Calculated properties

Calculations on a single cadmium impurity atom in monoclinic ScZr₅N₆ (C2/m, No. 12) with r2SCAN meta-GGA yield a heat of solution of Cd on Zr's site of 1.71 eV, a heat of solution of Cd on Zr's site at saturation of 1.71 eV and a change of volume by one atom of Cd on Zr's site of 2.5 Å³.